Simulation summary

| crystal | method | valence offset (film less substrate) [eV] |
|---|---|---|
| PbS(111) [Fm-3m]/La2O2S(0001) [P-3m1] stack | r²SCAN+rVV10 with HSE06 band edges | 1.71 |